(21-30) hexagonal ordered Hf0.25Zr0.75 surface in P6_3/mmc, No. 194 by r²SCAN => work function φ 3.31 eV
(101) orthorhombic ZrRh surface in Cmcm, No. 63 by r²SCAN => work function φ 3.78 eV
(112) orthorhombic Ru2P surface in Pnma, No. 62 by r²SCAN => work function φ 4.67 eV
(310) tetragonal Zr3Ga2 surface in P4/mbm, No. 127 by r²SCAN => work function φ 3.93 eV
(11-20) trigonal PbTe2 surface in P-3m1, No. 164 by r2SCAN+rVV10 => work function φ 4.30 eV
(01-15) rhombohedral Hf3Co8Ga surface in R-3m, No. 166 by r²SCAN => work function φ 4.07 eV
Ca3Au4 in R-3, (14-50) surface by r²SCAN => work function φ 3.15 eV
(0001) hexagonal La5Pb3 surface in P6_3/mcm, No. 193 by r²SCAN => work function φ 2.66 eV
TiCuAl2 in P4/mmm, (111) surface by r²SCAN => work function φ 4.29 eV
(-221) triclinic W11Al4 surface in P-1, No. 2 by r²SCAN => work function φ 4.83 eV
(010) orthorhombic SrRh2O4 surface in Pmmn, No. 59 by r²SCAN => work function φ 2.13 eV
(211) tetragonal Li4Ag4In surface in I4/mmm, No. 139 by r²SCAN => work function φ 3.61 eV
CrB-type HfAl in Cmcm, (041) surface by GGA-PBEsol => work function φ 4.44 eV
Ta4GaB in P4/mcc, (332) surface by r²SCAN => work function φ 4.43 eV
(001) orthorhombic La5Sb4I surface in Immm, No. 71 by r2SCAN+rVV10 => work function φ 2.11 eV
ScIrIn5 in P4/mmm, (112) surface by r²SCAN => work function φ 4.19 eV